{"compound": "an isolated pair of neutral Al and Ir atoms", "system": "lowest electronic state found, head-on collision, by centre-of-mass energy", "method": "scalar-relativistic MP2", "remark": "not checked against measurements", "minimum approach distance at an energy of 300 eV [angstrom]": 0.793}
{"compound": "single gas-phase pair of neutral B and Hf atoms", "system": "lowest electronic state found, head-on collision, vs. center-of-mass energy", "method": "scalar-relativistic MP2", "remark": "not checked against measurements; lacks spin-orbit coupling, which matters here; less sure, as one determinant describes the pair poorly", "minimum approach distance at an energy of 1 eV [angstrom]": 1.517, "minimum approach distance at an energy of 10 eV [angstrom]": 1.262}
{"compound": "single gas-phase pair of neutral Ge and Au atoms", "system": "lowest electronic state found, head-on collision, vs. center-of-mass energy", "method": "scalar-relativistic PBE0", "remark": "not checked against measurements", "minimum approach distance at an energy of 1 eV [angstrom]": 1.825, "minimum approach distance at an energy of 3 eV [angstrom]": 1.748, "minimum approach distance at an energy of 10 eV [angstrom]": 1.596, "minimum approach distance at an energy of 30 eV [angstrom]": 1.399, "minimum approach distance at an energy of 100 eV [angstrom]": 1.152, "minimum approach distance at an energy of 300 eV [angstrom]": 0.917}
{"compound": "single gas-phase pair of neutral N and Mo atoms", "system": "lowest electronic state found, head-on collision, vs. center-of-mass energy", "method": "scalar-relativistic ωB97M-V", "remark": "not checked against measurements", "minimum approach distance at an energy of 1000 eV [angstrom]": 0.4194, "minimum approach distance at an energy of 3000 eV [angstrom]": 0.2721}
{"compound": "single gas-phase pair of neutral Se and I atoms", "system": "lowest electronic state found, head-on collision, vs. center-of-mass energy", "method": "scalar-relativistic PBE0", "remark": "not checked against measurements", "minimum approach distance at an energy of 1 eV [angstrom]": 1.963, "minimum approach distance at an energy of 3 eV [angstrom]": 1.879, "minimum approach distance at an energy of 10 eV [angstrom]": 1.708, "minimum approach distance at an energy of 30 eV [angstrom]": 1.485, "minimum approach distance at an energy of 100 eV [angstrom]": 1.189, "minimum approach distance at an energy of 300 eV [angstrom]": 0.924}
{"compound": "single gas-phase pair of neutral Sb and Au atoms", "system": "lowest electronic state found, head-on collision, vs. center-of-mass energy", "method": "scalar-relativistic ωB97M-V", "remark": "not checked against measurements", "minimum approach distance at an energy of 1 eV [angstrom]": 2.012, "minimum approach distance at an energy of 3 eV [angstrom]": 1.922, "minimum approach distance at an energy of 10 eV [angstrom]": 1.751, "minimum approach distance at an energy of 30 eV [angstrom]": 1.539, "minimum approach distance at an energy of 100 eV [angstrom]": 1.276, "minimum approach distance at an energy of 300 eV [angstrom]": 1.023}
{"compound": "single gas-phase pair of neutral Cl and W atoms", "system": "lowest electronic state found, head-on collision, vs. center-of-mass energy", "method": "scalar-relativistic CCSD(T)", "remark": "not checked against measurements; lacks spin-orbit coupling, which matters here", "minimum approach distance at an energy of 1 eV [angstrom]": 1.725, "minimum approach distance at an energy of 3 eV [angstrom]": 1.663, "minimum approach distance at an energy of 10 eV [angstrom]": 1.523, "minimum approach distance at an energy of 30 eV [angstrom]": 1.322, "minimum approach distance at an energy of 100 eV [angstrom]": 1.061}
{"compound": "single gas-phase pair of neutral Mn and Ni atoms", "system": "lowest electronic state found, head-on collision, vs. center-of-mass energy", "method": "scalar-relativistic LDA", "remark": "not checked against measurements", "minimum approach distance at an energy of 1 eV [angstrom]": 1.509, "minimum approach distance at an energy of 3 eV [angstrom]": 1.446, "minimum approach distance at an energy of 10 eV [angstrom]": 1.311, "minimum approach distance at an energy of 30 eV [angstrom]": 1.129, "minimum approach distance at an energy of 100 eV [angstrom]": 0.912, "minimum approach distance at an energy of 300 eV [angstrom]": 0.710}
{"compound": "an isolated pair of neutral Cd and Bi atoms", "system": "lowest electronic state found, head-on collision, by centre-of-mass energy", "method": "scalar-relativistic PBE0", "remark": "not checked against measurements; lacks spin-orbit coupling, which matters here", "minimum approach distance at an energy of 1 eV [angstrom]": 2.351, "minimum approach distance at an energy of 3 eV [angstrom]": 2.114, "minimum approach distance at an energy of 10 eV [angstrom]": 1.839, "minimum approach distance at an energy of 30 eV [angstrom]": 1.574, "minimum approach distance at an energy of 100 eV [angstrom]": 1.289}
{"compound": "single gas-phase pair of neutral Rb and Rh atoms", "system": "lowest electronic state found, head-on collision, vs. center-of-mass energy", "method": "scalar-relativistic Hartree-Fock", "remark": "not checked against measurements", "minimum approach distance at an energy of 3000 eV [angstrom]": 0.4693}
{"compound": "single gas-phase pair of neutral Ni and Cu atoms", "system": "lowest electronic state found, head-on collision, vs. center-of-mass energy", "method": "scalar-relativistic ωB97M-V", "remark": "not checked against measurements", "minimum approach distance at an energy of 1000 eV [angstrom]": 0.531, "minimum approach distance at an energy of 3000 eV [angstrom]": 0.3802}
{"compound": "single gas-phase pair of neutral K and Ti atoms", "system": "lowest electronic state found, head-on collision, vs. center-of-mass energy", "method": "scalar-relativistic MP2", "remark": "not checked against measurements", "minimum approach distance at an energy of 10 eV [angstrom]": 1.573, "minimum approach distance at an energy of 30 eV [angstrom]": 1.271, "minimum approach distance at an energy of 100 eV [angstrom]": 0.951, "minimum approach distance at an energy of 300 eV [angstrom]": 0.716, "minimum approach distance at an energy of 3000 eV [angstrom]": 0.3159}
{"compound": "single gas-phase pair of neutral Co and Nb atoms", "system": "lowest electronic state found, head-on collision, vs. center-of-mass energy", "method": "scalar-relativistic PBE0", "remark": "not checked against measurements", "minimum approach distance at an energy of 1 eV [angstrom]": 1.621, "minimum approach distance at an energy of 3 eV [angstrom]": 1.532, "minimum approach distance at an energy of 10 eV [angstrom]": 1.387, "minimum approach distance at an energy of 30 eV [angstrom]": 1.216, "minimum approach distance at an energy of 100 eV [angstrom]": 0.996, "minimum approach distance at an energy of 300 eV [angstrom]": 0.796}
{"compound": "single gas-phase pair of neutral Ca and Hg atoms", "system": "lowest electronic state found, head-on collision, vs. center-of-mass energy", "method": "scalar-relativistic PBE0", "remark": "not checked against measurements", "minimum approach distance at an energy of 1 eV [angstrom]": 2.527, "minimum approach distance at an energy of 3 eV [angstrom]": 2.191, "minimum approach distance at an energy of 10 eV [angstrom]": 1.784, "minimum approach distance at an energy of 30 eV [angstrom]": 1.449, "minimum approach distance at an energy of 100 eV [angstrom]": 1.129, "minimum approach distance at an energy of 300 eV [angstrom]": 0.874}
{"compound": "single gas-phase pair of neutral B and Ge atoms", "system": "lowest electronic state found, head-on collision, vs. center-of-mass energy", "method": "scalar-relativistic r²SCAN", "remark": "not checked against measurements", "minimum approach distance at an energy of 1000 eV [angstrom]": 0.3387, "minimum approach distance at an energy of 3000 eV [angstrom]": 0.2055}
{"compound": "single gas-phase pair of neutral Be and F atoms", "system": "lowest electronic state found, head-on collision, vs. center-of-mass energy", "method": "scalar-relativistic PBE0", "remark": "not checked against measurements", "minimum approach distance at an energy of 1 eV [angstrom]": 0.962, "minimum approach distance at an energy of 3 eV [angstrom]": 0.930, "minimum approach distance at an energy of 10 eV [angstrom]": 0.849, "minimum approach distance at an energy of 30 eV [angstrom]": 0.724, "minimum approach distance at an energy of 100 eV [angstrom]": 0.536, "minimum approach distance at an energy of 300 eV [angstrom]": 0.3342}